Simulation summary

amorphous Hf66Si34 oxynitride with 31% N | r2SCAN+rVV10 (remark: a learned potential made the glass) | dens. 7.498 g/cm³ | modulus of elasticity in tension 149 GPa | mean cationic coordination number ⟨CN⟩ 5.38 | average bond length d<sub>avg</sub> 2.020 Å | formation energy -2.79 eV per atom
amorphous Si50Ge25Zn25 oxide | r2SCAN+rVV10 (remark: a learned potential made the glass) | dens. 3.194 g/cm³ | modulus of elasticity in tension 56.2 GPa | mean cationic coordination number ⟨CN⟩ 3.99 | average bond length d<sub>avg</sub> 1.740 Å | formation energy -2.35 eV per atom
amorphous tantalum tellurium oxide (Ta<sub>0.2</sub>Te<sub>0.8</sub>O<sub>2.1</sub>) | r2SCAN with HSE06's shift (remark: a learned potential made the glass) | calculated optical gap E<sub>opt</sub> from Tauc extrapolation 3.69 eV | n (λ = 633 nm) 2.182
amorphous HfMgON (34.9 at.% Hf, 5.2 at.% Mg, 30 at.% O and 30 at.% N) | r2SCAN (remark: a learned potential made the glass) | static relative permittivity ε<sub>r</sub> 22.7
amorphous C:H (36 at.% H, ρ = 2.417 g/cm³) | r2SCAN+rVV10 (remark: a learned potential made the glass) | modulus of elasticity in tension 348 GPa | average coordination number 3.65 | average bond length d<sub>avg</sub> 1.499 Å | formation energy 0.278 eV per atom | pressure 19 GPa
amorphous Nb63Si24La13 oxide | r2SCAN (remark: a learned potential made the glass) | static relative permittivity ε<sub>r</sub> 16.0
amorphous hafnium silicon lanthanum oxide (Si/(Hf+Si+La) = 0.25, La/(Hf+Si+La) = 0.05) | r2SCAN+rVV10 (remark: a learned potential made the glass) | dens. 7.321 g/cm³ | modulus of elasticity in tension 109 GPa | mean cationic coordination number ⟨CN⟩ 5.76 | average bond length d<sub>avg</sub> 2.048 Å | formation energy -3.52 eV per atom
amorphous yttrium hafnium oxide (Y<sub>0.86</sub>Hf<sub>0.14</sub>O<sub>1.57</sub>) | r2SCAN+rVV10 (remark: a learned potential made the glass) | dens. 5.689 g/cm³ | modulus of elasticity in tension 113 GPa | mean cationic coordination number ⟨CN⟩ 6.10 | average bond length d<sub>avg</sub> 2.258 Å | formation energy -3.81 eV per atom
amorphous Te-As-Si (22 at.% As and 21 at.% Si, balance Te) | r2SCAN with HSE06's shift (remark: a learned potential made the glass) | n (λ = 1550 nm) 3.365
amorphous tantalum hafnium germanium oxide (Hf/(Ta+Hf+Ge) = 0.33, Ge/(Ta+Hf+Ge) = 0.26) | r2SCAN+rVV10 (remark: a learned potential made the glass) | dens. 7.124 g/cm³ | modulus of elasticity in tension 90.7 GPa | mean cationic coordination number ⟨CN⟩ 5.47 | average bond length d<sub>avg</sub> 1.976 Å | formation energy -2.91 eV per atom
amorphous ITZO (Zn:Sn:In = 75:20:5) | r2SCAN (remark: a learned potential made the glass) | static relative permittivity ε<sub>r</sub> 13.8
amorphous Sb-Se-Ge (34 at.% Se and 29 at.% Ge, balance Sb) | r2SCAN with HSE06's shift (remark: a learned potential made the glass) | n (λ = 1550 nm) 4.579